First-principles data

Within r2SCAN meta-GGA, strontium rhodium oxide (Sr3Rh2O7) in I4/mmm, no. 139 is found to have a resistivity scaling figure of merit ρ0 × λ of 20.1 10⁻¹⁶ Ω m², a resistivity times electron mean free path along the axis where the product is smallest of 13.5 10⁻¹⁶ Ω m² and a signed spin polarisation of the current (majority +, minority −) of -58 %.
aluminum selenide (Al11Se16) in P-4m2, no. 115 was studied in r2SCAN meta-GGA, where its resistivity scaling figure of merit ρ0 × λ equals 60.0 10⁻¹⁶ Ω m², its resistivity times electron mean free path along the axis where the product is smallest equals 55.8 10⁻¹⁶ Ω m², its ρλ along the worst axis equals 70.7 10⁻¹⁶ Ω m² and its signed spin polarisation of the current (majority +, minority −) equals 0.00 %.
InSb2Te4 in R-3m, no. 166 was studied in r2SCAN meta-GGA, where its resistivity scaling figure of merit ρ0 × λ equals 34.5 10⁻¹⁶ Ω m², its resistivity times electron mean free path along the axis where the product is smallest equals 30.6 10⁻¹⁶ Ω m², its ρλ along the worst axis equals 46.4 10⁻¹⁶ Ω m² and its signed spin polarisation of the current (majority +, minority −) equals 0.00 %.
Within r2SCAN meta-GGA, kappa-phase Hf9Mo4Fe is found to have a resistivity scaling figure of merit ρ0 × λ of 23.3 10⁻¹⁶ Ω m², a resistivity times electron mean free path along the axis where the product is smallest of 15.5 10⁻¹⁶ Ω m², a ρλ along the worst axis of 31.0 10⁻¹⁶ Ω m² and a signed spin polarisation of the current (majority +, minority −) of -2 %.
zirconium tin telluride (ZrSnTe) in P4/nmm, no. 129 was studied in r2SCAN+rVV10, where its resistivity scaling figure of merit ρ0 × λ equals 50.8 10⁻¹⁶ Ω m², its resistivity times electron mean free path along the axis where the product is smallest equals 36.3 10⁻¹⁶ Ω m², its ρλ along the worst axis equals 253.3 10⁻¹⁶ Ω m² and its signed spin polarisation of the current (majority +, minority −) equals 0.00 %.
Within r2SCAN meta-GGA, strontium nickel nitride (Sr3Ni7N4) in Immm, no. 71 is found to have a resistivity scaling figure of merit ρ0 × λ of 50.9 10⁻¹⁶ Ω m², a resistivity times electron mean free path along the axis where the product is smallest of 22.5 10⁻¹⁶ Ω m², a ρλ along the worst axis of 698.9 10⁻¹⁶ Ω m² and a signed spin polarisation of the current (majority +, minority −) of 0.00 %.
Within r2SCAN meta-GGA, the Li-Mg-Cu compound LiMg3Cu8 in R3m, no. 160 is found to have a resistivity scaling figure of merit ρ0 × λ of 11.9 10⁻¹⁶ Ω m², a resistivity times electron mean free path along the axis where the product is smallest of 11.0 10⁻¹⁶ Ω m², a ρλ along the worst axis of 12.4 10⁻¹⁶ Ω m² and a signed spin polarisation of the current (majority +, minority −) of 0.00 %.
the Hf-Ti-Bi compound HfTi4Bi4 in I4/m, no. 87 was studied in r2SCAN meta-GGA, where its resistivity scaling figure of merit ρ0 × λ equals 32.5 10⁻¹⁶ Ω m², its resistivity times electron mean free path along the axis where the product is smallest equals 15.7 10⁻¹⁶ Ω m², its ρλ along the worst axis equals 69.9 10⁻¹⁶ Ω m² and its signed spin polarisation of the current (majority +, minority −) equals -29 %.
magnesium titanium nitride (MgTi3N4) in Cmmm, no. 65 was studied in r2SCAN meta-GGA, where its resistivity scaling figure of merit ρ0 × λ equals 11.1 10⁻¹⁶ Ω m², its resistivity times electron mean free path along the axis where the product is smallest equals 10.9 10⁻¹⁶ Ω m², its ρλ along the worst axis equals 11.4 10⁻¹⁶ Ω m² and its signed spin polarisation of the current (majority +, minority −) equals 0.00 %.
Within r2SCAN meta-GGA, the Sc-Co-Ga compound ScCoGa5 in P4/mmm, no. 123 is found to have a resistivity scaling figure of merit ρ0 × λ of 15.7 10⁻¹⁶ Ω m², a resistivity times electron mean free path along the axis where the product is smallest of 13.4 10⁻¹⁶ Ω m², a ρλ along the worst axis of 24.1 10⁻¹⁶ Ω m² and a signed spin polarisation of the current (majority +, minority −) of 0.00 %.
Within r2SCAN meta-GGA, the Hf-Pd-Hg compound Hf2Pd3Hg in P4mm, no. 99 is found to have a resistivity scaling figure of merit ρ0 × λ of 19.3 10⁻¹⁶ Ω m², a resistivity times electron mean free path along the axis where the product is smallest of 16.1 10⁻¹⁶ Ω m², a ρλ along the worst axis of 32.7 10⁻¹⁶ Ω m² and a signed spin polarisation of the current (majority +, minority −) of 0.00 %.
Within r2SCAN+rVV10, Cu3SiTe4 in I-42m, no. 121 is found to have a resistivity scaling figure of merit ρ0 × λ of 24.2 10⁻¹⁶ Ω m², a resistivity times electron mean free path along the axis where the product is smallest of 23.4 10⁻¹⁶ Ω m², a ρλ along the worst axis of 26.0 10⁻¹⁶ Ω m² and a signed spin polarisation of the current (majority +, minority −) of 0.00 %.
the Mn-Co-Ga compound MnCoGa in I4mm, no. 107 was studied in r2SCAN meta-GGA, where its resistivity scaling figure of merit ρ0 × λ equals 14.5 10⁻¹⁶ Ω m², its resistivity times electron mean free path along the axis where the product is smallest equals 14.0 10⁻¹⁶ Ω m², its ρλ along the worst axis equals 14.7 10⁻¹⁶ Ω m² and its signed spin polarisation of the current (majority +, minority −) equals 100 %.
Sc3NCl3 in R-3, no. 148 was studied in r2SCAN+rVV10, where its resistivity scaling figure of merit ρ0 × λ equals 39.5 10⁻¹⁶ Ω m², its resistivity times electron mean free path along the axis where the product is smallest equals 26.5 10⁻¹⁶ Ω m² and its signed spin polarisation of the current (majority +, minority −) equals 0.00 %.
the Nd-Zn compound Nd6Zn5 in Immm, no. 71 was studied in r2SCAN meta-GGA, where its resistivity scaling figure of merit ρ0 × λ equals 18.8 10⁻¹⁶ Ω m², its resistivity times electron mean free path along the axis where the product is smallest equals 17.9 10⁻¹⁶ Ω m², its ρλ along the worst axis equals 20.9 10⁻¹⁶ Ω m² and its signed spin polarisation of the current (majority +, minority −) equals 0.00 %.
yttrium bismuth telluride (Y4Bi3Te) in I4/mmm, no. 139 was studied in r2SCAN+rVV10, where its resistivity scaling figure of merit ρ0 × λ equals 31.7 10⁻¹⁶ Ω m², its resistivity times electron mean free path along the axis where the product is smallest equals 30.5 10⁻¹⁶ Ω m², its ρλ along the worst axis equals 34.6 10⁻¹⁶ Ω m² and its signed spin polarisation of the current (majority +, minority −) equals 0.00 %.
the Ti-Mn compound Ti2Mn in I4/mmm, no. 139 was studied in r2SCAN meta-GGA, where its resistivity scaling figure of merit ρ0 × λ equals 14.0 10⁻¹⁶ Ω m², its resistivity times electron mean free path along the axis where the product is smallest equals 13.2 10⁻¹⁶ Ω m², its ρλ along the worst axis equals 15.7 10⁻¹⁶ Ω m² and its signed spin polarisation of the current (majority +, minority −) equals 50 %.
Within r2SCAN meta-GGA, scandium hafnium tantalum germanide (ScHf4TaGe4) in Pm, no. 6 is found to have a resistivity scaling figure of merit ρ0 × λ of 16.7 10⁻¹⁶ Ω m², a resistivity times electron mean free path along the axis where the product is smallest of 14.6 10⁻¹⁶ Ω m², a ρλ along the worst axis of 19.2 10⁻¹⁶ Ω m² and a signed spin polarisation of the current (majority +, minority −) of 0.00 %.
Within r2SCAN meta-GGA, barium scandium oxide (Ba2ScO4) in I4/mmm, no. 139 is found to have a resistivity scaling figure of merit ρ0 × λ of 38.9 10⁻¹⁶ Ω m², a resistivity times electron mean free path along the axis where the product is smallest of 26.5 10⁻¹⁶ Ω m², a ρλ along the worst axis of 50.9 10⁻¹⁶ Ω m² and a signed spin polarisation of the current (majority +, minority −) of -100 %.
Within r2SCAN meta-GGA, lanthanum copper antimonide (La4Cu3Sb8) in I-42m, no. 121 is found to have a resistivity scaling figure of merit ρ0 × λ of 21.3 10⁻¹⁶ Ω m², a resistivity times electron mean free path along the axis where the product is smallest of 15.0 10⁻¹⁶ Ω m², a ρλ along the worst axis of 134.2 10⁻¹⁶ Ω m² and a signed spin polarisation of the current (majority +, minority −) of 0.00 %.
L10-ordered MnGa was studied in r2SCAN meta-GGA, where its resistivity scaling figure of merit ρ0 × λ equals 19.1 10⁻¹⁶ Ω m², its resistivity times electron mean free path along the axis where the product is smallest equals 12.3 10⁻¹⁶ Ω m², its ρλ along the worst axis equals 26.3 10⁻¹⁶ Ω m² and its signed spin polarisation of the current (majority +, minority −) equals 0.00 %.
Ta6RhAu in Pm-3 was studied in r2SCAN meta-GGA, where its resistivity scaling figure of merit ρ0 × λ equals 17.1 10⁻¹⁶ Ω m², its resistivity times electron mean free path along the axis where the product is smallest equals 17.1 10⁻¹⁶ Ω m², its ρλ along the worst axis equals 17.1 10⁻¹⁶ Ω m² and its signed spin polarisation of the current (majority +, minority −) equals 0.00 %.
the Ba-Cu-Al compound BaCu2Al3 in Cmcm, no. 63 was studied in r2SCAN meta-GGA, where its resistivity scaling figure of merit ρ0 × λ equals 32.4 10⁻¹⁶ Ω m², its resistivity times electron mean free path along the axis where the product is smallest equals 23.6 10⁻¹⁶ Ω m², its ρλ along the worst axis equals 70.9 10⁻¹⁶ Ω m² and its signed spin polarisation of the current (majority +, minority −) equals 0.00 %.
Within r2SCAN+rVV10, β-ditantalum nitride is found to have a resistivity scaling figure of merit ρ0 × λ of 16.6 10⁻¹⁶ Ω m², a resistivity times electron mean free path along the axis where the product is smallest of 10.3 10⁻¹⁶ Ω m², a ρλ along the worst axis of 23.9 10⁻¹⁶ Ω m² and a signed spin polarisation of the current (majority +, minority −) of 0.00 %.